| crystal | symmetry | method | magnetization M [μB/atom] |
|---|---|---|---|
| InMoO | P-421m | r²SCAN | 0.01 |